According to MACE-MPA-0 (machine-learned potential), the (110) surface of TiMoSi4 in F222 (8.2 Å film) has a surface formation energy of 2.38 J/m^2.
At the DFT (PBE) level, a (100) slab of R-Nb2O5 (19.5 Å thick) shows a surface formation energy of 0.60 J/m^2.
According to vdW-DF-cx, a (010) slab of monoclinic ZrS2 in P2_1/c, no. 14 (9.5 Å thick) (remark: doubtful: it includes the strain energy of another functional's geometry) has a surface formation energy of 1.25 J/m^2.
At the DFT (PBE) level, a (100) slab of tetragonal LiBeAs in P4/nmm, no. 129 (11.2 Å thick) (remark: doubtful: it includes the strain energy of another functional's geometry) shows a surface formation energy of 0.57 J/m^2.
At the DFT (PBEsol) level, a (10-10) slab of trigonal VMoN2 in P-3m1, no. 164 (7.2 Å thick) shows a surface formation energy of 2.42 J/m^2.
According to DFT (PBEsol), the (100) surface of SnP in I4mm (5.7 Å film) has a surface formation energy of 0.82 J/m^2.
At the MACE-MPA-0 (machine-learned potential) level, the (010) surface of LiMg2Sn in Cm (10.0 Å film) shows a surface formation energy of 0.58 J/m^2.
At the DFT (PBE) level, a (11-20) slab of trigonal NbTiN2 in P3m1, no. 156 (4.8 Å thick) shows a surface formation energy of 1.26 J/m^2.
According to DFT (r2SCAN), a (0001) slab of trigonal CoNi2 in P-3m1, no. 164 (12.0 Å thick) (remark: doubtful: it includes the strain energy of another functional's geometry) has a surface formation energy of 1.96 J/m^2.
At the DFT (PBEsol) level, a (001) slab of rutile ZnF2 (7.8 Å thick) shows a surface formation energy of 0.76 J/m^2.
At the RPBE level, the (110) surface of Li2GeO3 in Cmc21 (9.5 Å film) (remark: doubtful: it includes the strain energy of another functional's geometry) shows a surface formation energy of 0.90 J/m^2.
According to DFT (PBE), the (001) surface of α-cristobalite SiO2 in P43212 (5.3 Å film) has a surface formation energy of 1.91 J/m^2. As measured, SiO2 (phase not stated) has a mean surface energy of 0.307 J/m² (silica).
At the PET-OMAD-S+D3(BJ) (machine-learned potential) level, the (10-10) surface of wurtzite CdTe in P63mc (4.0 Å film) shows a surface formation energy of 0.41 J/m^2.
According to DFT (PBEsol), a (010) slab of monoclinic ordered Cd0.5Zn0.5Se in Cm, no. 8 (8.3 Å thick) has a surface formation energy of 0.31 J/m^2.
According to DFT (PBEsol), a (11-20) slab of rhombohedral LiNbS3 in R-3, no. 148 (9.2 Å thick) has a surface formation energy of 0.38 J/m^2.
At the DFT (PBE) level, the (110) surface of anatase TiO2 in I41/amd (9.3 Å film) shows a surface formation energy of 1.12 J/m^2. Experimentally, TiO2 (anatase, I41/amd) has a mean surface energy of 0.7 J/m².
According to DFT (PBE), a (001) slab of scheelite LaNbO4 (8.6 Å thick) (remark: doubtful: it includes the strain energy of another functional's geometry) has a surface formation energy of 0.60 J/m^2.
At the PET-OMat-S (machine-learned potential) level, the (110) surface of Fe2PtNi in Pmmm (4.3 Å film) shows a surface formation energy of 1.85 J/m^2.
According to SevenNet-0 (machine-learned potential), the (11-20) surface of CoNiCu in P3m1 (3.8 Å film) has a surface formation energy of 2.04 J/m^2.
According to SevenNet-0 (machine-learned potential), a (10-10) slab of trigonal Fe2Si in P-3m1, no. 164 (6.8 Å thick) has a surface formation energy of 1.76 J/m^2.
According to MACE-MPA-0 (machine-learned potential), a (11-20) slab of trigonal InBNP in P3m1, no. 156 (5.1 Å thick) has a surface formation energy of 0.54 J/m^2.
At the SevenNet-0 (machine-learned potential) level, the (001) surface of GaAl2As3 in Immm (22.4 Å film) shows a surface formation energy of 0.40 J/m^2.
According to DFT (PBE), the (11-20) surface of AlVC2 in R3m (8.1 Å film) (remark: doubtful: it includes the strain energy of another functional's geometry) has a surface formation energy of 2.01 J/m^2.
At the MACE-MPA-0 (machine-learned potential) level, the (11-20) surface of CuPt-ordered InGaSb2 in R3m (6.8 Å film) shows a surface formation energy of 0.39 J/m^2.